First-principles data

With r²SCAN, we obtain for Hf5Co4Zn in No. 123 a density of states within about 0.2 eV of the Fermi level of 0.428 states/eV per atom, a spin polarisation near the Fermi level of 62.55 % and a largest spin moment on one atom of 1.457 μB. Calculations on the (010) surface of PbSnSTe in Cm (4.3 Å film) with HSE yield a mean distance to the nearest neighbour of 2.717 Å, a distance between the film's outermost nuclei of 2.394 Å and a shortest distance between two atoms of 2.561 Å. With GGA-PBEsol, we obtain for V16ON in No. 65 a longitudinal speed of sound in a polycrystal of 6.984 km/s, a transverse speed of sound in a polycrystal of 3.349 km/s and an elastic Debye temperature of 488.1 K. Calculations on Mg2ZnNiF8 in No. 2 with r²SCAN yield a net moment of 0.17 μB/atom. Calculations on the neutral palladium self-interstitial (Pd(i)) in LaYPd5Ga2 in No. 123 (36-atom supercell, elemental reference states) with GGA-PBEsol yield a defect formation energy of 0.78 eV. Calculations on the (111) facet of Hf2Rh6C in No. 225 (d_slab = 4.6 Å) with HSE12 yield a work function of 4.87 eV. With r²SCAN, we obtain for the (101) facet of Ti5Zn4Al in No. 123 (d_slab = 8.3 Å) a surface energy of 2.08 J/m2. With PBEsol+DMFT, we obtain for the (110) facet of TiMnIrGe in No. 216 (d_slab = 4.2 Å) a largest lasting moment of a d shell in the paramagnet of 2.470 μB and a largest instantaneous moment of a d shell of 2.951 μB. Calculations on the (110) facet of RuCoCu2 in No. 123 (d_slab = 8.8 Å) with GGA-PBEsol yield a surface energy of 2.33 J/m2. With LAK, we obtain for the neutral lead self-interstitial (Pb(i)) in Cs2PbSn2Te4 in No. 12 (27-atom supercell, elemental reference states) (remark: doubtful: it includes the strain energy of another functional's geometry) a defect formation energy of 1.57 eV. Calculations on the (010) facet of CaBiO2Cl in No. 11 (d_slab = 8.2 Å) with PBEsol+D3(BJ) yield an ionization energy of 5.90 eV. With vdW-DF-cx, we obtain for a neutral beryllium antisite on the zinc site (BeZn) in Be2HgZnS4 in No. 8 (simulation box of 32 atoms) a calculated widest gap near the Fermi level of 1.762 eV and a calculated gap between filled and empty levels of 1.762 eV. With GGA-PBEsol, we obtain for CaLaPdAg in No. 6 a volume of 25.0 Å³/atom. Calculations on RbSnCl3 in Amm2 with PET-OMat-S (machine-learned potential) (remark: doubtful: it relaxed to a cell whose proportions differ from the given one's by over 8%) yield an energy of formation of -1.58 eV/atom. With PBEsol+SOC, we obtain for Fr2MoOCl5 in No. 107 a largest spin moment on one atom of 0.804 μB and a largest orbital moment on one atom, in size of 0.025 μB. Calculations on the (010) surface of Na6MgSn2 in C2/m (10.9 Å film) with HSE (remark: doubtful: it includes the strain energy of another functional's geometry) yield a surface energy of 0.36 J/m2. With HSE, we obtain for Ir4RhAl5 in No. 123 (remark: doubtful: it includes the strain energy of another functional's geometry) an energy of formation of -1.22 eV/atom. Calculations on a neutral calcium-site vacancy (VCa) in CaPtAs in No. 187 (simulation box of 24 atoms) with AM05 (remark: doubtful) yield a density of states within about 0.4 eV of the Fermi level of 0.452 states/eV per atom. With HSE, we obtain for Al3Ga3S6Te2Se in No. 8 a mean distance from Se to its 2 nearest neighbours of 2.322 Å and a mean distance from Te to its 2 nearest neighbours of 2.523 Å. With GGA-PBEsol, we obtain for the neutral carbon self-interstitial (C(i)) in V4C3 in No. 65 (28-atom supercell, C-rich conditions) a defect formation energy of -0.82 eV. Calculations on the (11-20) facet of Y2PdAs2 in No. 186 (d_slab = 6.4 Å) with HSE yield a calculated band gap of 0.40 eV. Calculations on the (10-10) facet of CaHfN2 in No. 166 (d_slab = 9.4 Å) with WC yield a work function of 3.33 eV. Calculations on substitutional lanthanum on the strontium site (LaSr) (9-fold site) in SrGe2 in No. 62 (1-in-8 replacement) with r²SCAN yield a calculated widest gap near the Fermi level of 0.215 eV and a calculated gap between filled and empty levels of 0.000 eV. Calculations on substitutional gallium on the lead site (GaPb) (site 1 of 6) in Pb6SSe3Te2 in No. 25 (1-in-24 replacement) with r²SCAN (remark: doubtful) yield a substitution energy of 0.85 eV. Calculations on a neutral barium-site vacancy (VBa) (site 1 of 2) in Ba3LaSn2O9 in No. 164 (30-atom supercell, elemental reference states) with HSE (remark: doubtful: it includes the strain energy of another functional's geometry) yield a defect formation energy of 10.94 eV. Calculations on the (100) facet of GdTiO3 in No. 62 (d_slab = 11.2 Å) with r²SCAN (remark: doubtful: it includes the strain energy of another functional's geometry) yield a surface energy of 1.25 J/m2. With r²SCAN, we obtain for substitutional strontium on the barium site (SrBa) in BaYAgTe3 in No. 63 (1-in-6 replacement) a lattice constant a of 4.516 Å, a lattice constant b of 15.07 Å, a lattice constant c of 11.49 Å, a mean distance from the doped site to its 10 nearest neighbours of 3.667 Å and a change in volume per atom of -0.792 %. With GGA-PBEsol, we obtain for a neutral oxygen-site vacancy (VO) in SrPtWO6 in No. 149 (27-atom supercell, elemental reference states) a defect formation energy of 2.38 eV. Calculations on Fe6Nb6SO23 in No. 1 with r²SCAN (remark: not the ground state) yield a largest spin moment on one atom of 4.123 μB. Calculations on Ir3RhAl4 in No. 139 with r2SCAN+SOC yield a density of states within about 0.4 eV of the Fermi level of 0.304 states/eV per atom. Calculations on the (100) facet of Ti5PtZn2 in No. 139 (d_slab = 7.6 Å) with HISS (remark: doubtful: it includes the strain energy of another functional's geometry) yield a surface energy of 1.96 J/m2. Calculations on Pd2Au8InSn in No. 2 with PET-OMat-S (machine-learned potential) yield a transverse speed of sound in a polycrystal of 1.083 km/s and an elastic Debye temperature of 139.4 K.